DFT results

1. H2O2-induced Sn–N bond breaking without O–O dissociation at an oxidized tin nitride surface in water (cluster model: Sn(OH)3-NHSn(OH)3), 3 additional explicit waters, etchant concentration 1 mol/L, via initial coordination of the entering group to the metal: r2SCAN-D4/SMD//B3LYP-D4 (remark: this method missed its lab check; the change with temperature is unreliable; a lower path may exist; the metal has fewer neighbors than in many solids, so may react far more easily than its film; the metal may hold too few waters; ωB97M-V's barriers on metals are below measured ones; forms with a further bridge, which can be much lower, were left out) log10(k_Eyring/s⁻¹) per bond at 80 °C with 1 mol/L etchant -1.6
2. gaseous TiClI, name: chloroiodotitanium: PBE0-D3(BJ)//ωB97X-D3(BJ) (remark: the singlet is spin-contaminated, so the true gap is probably about twice this) singlet energy relative to the triplet (without ZPE) 0.41 eV
3. Sc2Pt (Pnma), r2SCAN-relaxed structure, b < a < c: LAK + Boltzmann transport with a constant mean free path (remark: the same calculation in r2SCAN missed its lab check; so anisotropic that a polycrystal's value can lie far from the mean) apparent carrier conc. n_Hall at 295 K (from magnitude of avg. RH) 12.4 ×10²² cm⁻³, Hall mobility at 295 K normalized to a 1 nm mean free path 0.226 cm²/(V s)
4. HCl-dosed m-ZrO2(-111), initially clean, at an uptake of 5.3 HCl nm⁻², reaction HCl(g) → HCl(surface, split or whole), 1.33 nm² surface cell: rev-vdW-DF2//r2SCAN+rVV10 (remark: not checked against measurements; a rebuilt layer, which a real surface needn't reach) average reaction energy from zero to this coverage -1.49 eV, mean reaction energy between 3.0 nm⁻² and this coverage -1.22 eV
5. Ru(0001) with 1.0 Br per nm² on its terrace, etch step *RuBr + *Br → RuBr2(g) (the Ru is an adatom, and takes Br from the terrace), 1.01 nm² cell: transition-state theory on RPBE//r2SCAN+rVV10 (remark: not checked against measurements; a higher saddle may lie on the way; its electronic state is in doubt; the products lie above the transition state) log10(k/s⁻¹) for barrier crossing at 25 °C 9.5, log10(k/s⁻¹) for barrier crossing at 250 °C 10.6, log10(k/s⁻¹) for barrier crossing at 600 °C 11.2
6. 1,2,4-triazole adsorbed on Mo(110), with half a layer of O in threefold hollows (2×1), coverage 0.89 × 10¹⁴ cm⁻², molecular state: rev-vdW-DF2 (remark: not checked against measurements) binding energy to the surface (negative if bound) -1.23 eV
7. polar orthorhombic (Pca21) HfO2 with Sr on 3.12% of the cation sites and compensating vacancies on 1.56% of the O sites, (001) film at +3% biaxial strain, one quasi-random Hf31SrO63 cell, uniform polarization reversal with the polar and spacer layers swapping roles: r2SCAN+rVV10 mean anion shift relative to the cation sublattice 0.450 Å, path-averaged effective charge of an anion -1.81 e
8. the gas-phase dissociation HfEt(NMe2)2⁻ → Hf(NMe2)2 + C2H5⁻: ωB97M-V//ωB97X-D3(BJ) (remark: not checked against measurements; more diffuse functions might bind the anion more) dissociation energy at 0 K 3.07 eV
9. gaseous ReBr4, name: rhenium tetrabromide: ωB97M-V//ωB97X-D3(BJ) relative electronic energy of the doublet state (quartet = 0) 0.20 eV
10. isolated neutral Be–P atom pair, lowest-lying state found, measured from the free-atom dissociation limit: scalar-relativistic MP2 (remark: not checked against measurements) V(r = 0.3 Å) 699.6 eV, V(r = 0.35 Å) 498.6 eV, V(r = 0.4 Å) 360.1 eV, V(r = 0.45 Å) 263.8 eV, V(r = 0.5 Å) 196.2 eV, V(r = 0.6 Å) 114.3 eV
11. amorphous Si2N2O with NH2, OH and NH surface densities of 1.7, 3.4 and 3.4 nm⁻², respectively, etch step (*NH)2(*O)Si(OH) + HF(g) + H2O(g) → (*NH)(*O)SiF(OH) + *NH2 + H2O(g) (HF breaking the Si-N back bond, with H2O as the proton's relay), attack on the 1.73 Å bond of the Si with pre-reaction bonds to O (1.62, 1.66 Å) and N (1.70, 1.73 Å), in a cell of 1.18 nm²: r2SCAN+rVV10 (remark: its edge-sharing tetrahedra may be unusually reactive; one patch of a glass that a learned potential made; one site of one small amorphous model; the surface is metastable, as it has a lower form) zero-point correction ΔE_ZPE to the energy of reaction from isolated reactants to isolated products 0.10 eV
12. a-In-Ga-Zn-O (In:Ga:Zn = 2:1:1) containing an O_i defect, at a site where it rests at charge 0 as a peroxide ion, with O bonded to Zn at 2.09 Å, Zn at 2.13 Å, In at 2.36 Å, and O bonded to Ga at 1.95 Å, Zn at 2.08 Å, In at 2.36 Å, Fermi level at the conduction band minimum, against ½O2: HISS (remark: a learned potential made the glass; not checked against measurements, and a related check on crystals missed; one site in one model) ΔEf (charge 0) 0.58 eV
13. (101) twin boundary of C54-type TiSi2, axes labelled shortest to longest as a, b, c: DFT-r2SCAN maximum interstitial hole radius (hole center to nearest nucleus) 1.76 Å
14. zinc-blende gallium phosphide (F-43m), missing Ga atom (v_{Ga}), charge -2, spin 1/2, about C3v symmetry, nucleus: Ga with 4 P at 2.36 to 2.37 Å, 5.93 Å from the atom with the most spin, mean of 3 alike: PBEsol on HSE06 geometries local spin population from Voronoi analysis 0.007 electrons
15. amorphous oxide of Ga and Zn in the atomic ratio 1:1, Zn atom (bonded to 4 O; 3.00 Å from the defect) at interstitial H (charge -1; as H on metal; nearest metals Zn at 1.7 Å, Zn at 1.9 Å, Zn at 2.3 Å, Zn at 2.8 Å and Zn at 3.0 Å): HSE06 on r2SCAN geometries (remark: such values missed their lab check; a learned potential made the glass; usually not the lowest form at this charge; includes a lasting rearrangement of the glass; the sign means little, as η is near 1) C_Q (e²qQ/h) of ⁶⁷Zn -22.3 MHz
16. the reaction RuO3(OH)* → RuO3* + OH* on Al-terminated RuAl(100): harmonic transition-state theory on RPBE//rev-vdW-DF2 log10 of the forward rate constant in s⁻¹ at 200 °C 10.7, log10 of the forward rate constant in s⁻¹ at 300 °C 11.1, log10 of the forward rate constant in s⁻¹ at 400 °C 11.4, base-10 logarithm of the per-site reverse rate constant in s⁻¹ at 300 °C and unit coverages 11.6
17. the second transition state in the aqueous cleavage of the Ge-O bond of GeCl2(OH)-OGeH3 (a cluster model of GeO2) by HF2⁻, 3 further explicit waters, etchant at 1 mol/L, associative path; at this point: Ge-F forms and 3 H transfers: B3LYP-D4/C-PCM length of the Ge–O bond to the leaving group 1.822 Å, unsigned wavenumber of the imaginary mode 156 cm^-1, incipient Ge–F bond length 2.391 Å, angle between the incoming and leaving groups at the reaction center 81 degrees
18. D022 Al3Ti(112) with one adsorbed H atom per cell, surface cell area 110 Å²: LAK + Boltzmann transport (remark: the same calculation in r2SCAN missed its lab check on pure metals) drift-momentum loss fraction 1 − p on electron scattering (specular = 0) 0.785, resistivity increase due to surface scattering times film thickness, per surface, for thick films, averaged over the direction of current flow 19.84 μΩ cm nm, thickness-normalised excess resistivity Δρ·d for one surface of a thick film, current in the [11-1] direction 22.63 μΩ cm nm, thickness-normalised excess resistivity Δρ·d for one surface of a thick film, current in the [1-10] direction 17.02 μΩ cm nm, diffuse electron scattering cross section per defect 10.5 Å², rise in ρd above the clean-surface value, normalised to one defect per nm² 2.65 μΩ cm nm
19. Pd2In3 (P-3m1), DFT-r2SCAN optimised crystal structure: r2SCAN + Boltzmann transport with a constant mean free path (remark: not checked against measurements) relative resistivity change in a transverse magnetic field (orbital effect, averaged over three axes, B times mean free path of 100 T nm) 1.0 %, relative resistivity change in a transverse magnetic field (orbital effect, averaged over three axes, B times mean free path of 1000 T nm) 34 %, orbital contribution to the longitudinal magnetoresistance at Bλ = 100 T nm, averaged over x, y and z 0.51 %, orbital contribution to the longitudinal magnetoresistance at Bλ = 1000 T nm, averaged over x, y and z 11 %
20. gaseous MoF2Cl⁻, quintet, anion of: chlorodifluoromolybdenum: ωB97X-D3(BJ) Hirshfeld charge q(Mo) 0.30 e, Hirshfeld charge on each F atom -0.42 e, Hirshfeld charge q(Cl) -0.46 e, Hirshfeld spin population on the Mo atom 3.64, Hirshfeld spin density on each fluorine atom 0.12, Hirshfeld spin population on the Cl atom 0.12
21. O at the coincidence interface of Cu(001) with TiN(001), one solute atom per 0.83 nm², matched at 13:9 surface cells, rotated by 33.7°, TiN strained by 1.5% and 1.5%: DFT-PBEsol (remark: not checked against measurements; an idealized interface, with no sites tried inside the TiN) impurity segregation energy at the preferred site with respect to an interstitial position in bulk Cu (negative = exothermic) -1.93 eV
22. clean Si0.75Ge0.25(001)-2×1, band of the Si-Ge stretch of GeH3 bonded to Si (mixed with the motion of the slab's own bonds; one mode per cell) at the reacting site after the step GeH4(g) → GeH3* + H* (at the two atoms of one dimer (bare Si and bare Si)), 2.4 nm² cell: r2SCAN+rVV10 (remark: the product may have lower forms) harmonic vibrational wavenumber ν̃ 419 cm^-1
23. gaseous IrCp(CO)⁻, doublet, anion of: carbonyl(cyclopentadienyl)iridium: ωB97X-D3(BJ) zero point energy (ZPE) 2.469 eV
24. the gas-phase reaction Nb(NMe2)5 + HF → NbF(NMe2)4 + HNMe2: r2SCAN-D4//PBE0-D3(BJ) (remark: not checked against measurements) reaction enthalpy ΔHr at T = 298 K -112.2 kJ/mol
25. gaseous BCl(NH3), name: amminechloroboron: CCSD(T)//ωB97X-D3(BJ) (remark: not checked against measurements; the ion is at best metastable; a dipole-bound anion wouldn't show in this basis) EA_ad (anion is a loosely bound fragment complex) -0.06 eV
26. o-HfO2(100) on a-Al2O3, O atom (bonded to 4 Al at 1.78 to 2.03 Å; 1.5 Å into the amorphous Al2O3 from the interface) in a stack: DFT-HSE06 (remark: one small model of the interface) q_O (IAO, ground state) -0.88 e
27. gas-phase reaction Ni(OAc)2 → Ni(OAc) + OAc: r2SCAN-D4//PBE0-D3(BJ) (remark: not checked against measurements; a ground state's spin is unsure) bond-breaking enthalpy at 298 K 405.8 kJ/mol
28. aqueous half-reaction [Cu(OH)3(H2O)]⁻ + H⁺ + e⁻ ⇌ [Cu(OH)2]⁻ + 2 H2O: ωB97M-V/SMD//B3LYP-D4 with no outer waters (remark: this method missed its lab check; the method's mean absolute error on like measurements is 0.49 V) standard electrode potential relative to the standard hydrogen electrode (SHE) 1.08 V
29. gaseous Zr(C9H19O4Si2)2(OSiMe3)2 (C9H19O4Si2 has SMILES C[Si](C)(C)OC(=O)C=C([O-])O[Si](C)(C)C), from the crystal with space group C2/c, 2 formula units per primitive cell: rev-vdW-DF2 electric dipole moment 1.28 D, lowest harmonic frequency 14 cm^-1, mean Zr-O bond length 2.101 Å
30. aqueous [AsO3(HO2)]²⁻, tetrahedral, singlet, ligand bound by 1 O, protonated at O; ligand, in any protonation state: peroxide: ωB97M-V/SMD//B3LYP-D4 with no outer waters Wiberg bond order between arsenic and the coordinating oxygen of the ligand 0.54, min. Wiberg BO for As–O(oxo) 0.98, As–O(oxo) Wiberg bond order (max.) 1.05
31. the gas-phase reaction MoOBr3 + NH3 → MoOBr2(NH2) + HBr: transition-state theory on PBE0-D3(BJ) (remark: not checked against measurements; the barrier from the reactants' complex may be much higher) log10 of the pseudo-first-order rate constant in s⁻¹ at 100 Pa of co-reactant and 200 °C -3.2, log10 of the pseudo-first-order rate constant in s⁻¹ at 100 Pa of co-reactant and 300 °C -2.2, log10 of the pseudo-first-order rate constant in s⁻¹ at 100 Pa of co-reactant and 400 °C -1.5
32. Cl-covered monoclinic HfO2(-111), 9.2 Cl atoms/nm², ligand transfer Cl* + Hhfac → hfac* + HCl, which hands hfac to a top Hf atom (originally bonded to 4 O and 3 Cl), 1.31 nm² surface cell: HSE06-D3(BJ)//r2SCAN+rVV10 (remark: r2SCAN+rVV10 missed its lab check on barriers; a lower path may exist; includes the strain of a crowded layer; the saddle may be that of another motion) activation energy from the adsorbed state 1.42 eV, energy of the transition state relative to the isolated reactants 0.89 eV, overall activation barrier including product desorption (maximum energy increase from any state to a subsequent one) 1.42 eV